{"compound": "am-InGaZnO4", "system": "O atom (bonded to 1 In, 1 Ga and 1 Zn; 3.72 Å from the defect) at interstitial H (charge +1; as a hydroxyl; nearest metals Ga at 2.4 Å, Ga at 2.6 Å, In at 2.7 Å, In at 2.8 Å and In at 2.8 Å)", "method": "LAK on r2SCAN geometries", "remark": "such values missed their lab check; a learned potential made the glass", "nuclear quadrupole coupling constant C_Q of ¹⁷O [MHz]": 4.29}
{"compound": "Hf(OiPr)4 adsorbed on amorphous SiO2 with 2.1 OSiMe3 and 2.1 OH per nm²", "system": "coverage 0.69 per nm², reacted: split into HfSiC12H30O4 (with C3H9OSi from the surface, on O) and C3H7O (on Si), 1 Hf-O bond opened", "method": "RPBE-D3//r2SCAN+rVV10", "remark": "not checked against measurements; one small patch, and a learned potential made the glass; counts from the monomer, though the vapour can be largely dimers; the surface is metastable, as it has a lower form; other products may be lower", "reactive adsorption energy from the gas (negative if exothermic) [eV]": -0.67}